1. C3H6N10O2 [Pc]: r²SCAN + spin-orbit coupling energy separation of the spin-split valence bands 0.00 meV, magnitude of the conduction-band spin splitting 0.00 meV
2. BaZnSe2 [Pnma]: r²SCAN+rVV10 nearest-neighbour Zn–Se distance 2.35 Å, nearest-neighbour Ba–Se distance 3.21 Å
3. cesium lithium zinc sulfide (CsLiZnS<sub>2</sub>) [I-4m2]: r²SCAN modulus of the lithium nuclear quadrupole coupling e²Qq/h 0.020 MHz, frequency of the uppermost Li NQR line 0.010 MHz, principal EFG component V<sub>zz</sub> at the Zn site 2.56 ×10²¹ V/m², η<sub>Q</sub>(Zn) 0.00, modulus of the zinc nuclear quadrupole coupling e²Qq/h 7.55 MHz, frequency of the uppermost Zn NQR line 2.27 MHz
4. NpH<sub>2</sub>Br<sub>6</sub> [Pnnm]: HSE06 theoretical smallest direct band-gap energy E<sub>g</sub>,dir 2.77 eV